[transition-state theory on rev-vdW-DF2//r2SCAN+rVV10] methylated amorphous SiO2 as a model for SiOCH, with 2.8 Si–CH3 nm⁻² and 1.4 OH nm⁻², reaction OH* + pyrrole → NC4H4* + H2O, lateral cell area 1.45 nm², under 10 Pa of gas (remark: this method missed its lab check on sticking probabilities; one patch of a glass that a learned potential made; the slab may have a lower form): log10(net TOF / s⁻¹) at 150 °C, without competing reactions = -15.4, log10(net TOF / s⁻¹) at 250 °C, without competing reactions = -12.5, log10(net TOF / s⁻¹) at 350 °C, without competing reactions = -10.5, log10(net TOF / s⁻¹) at 450 °C, without competing reactions = -9.0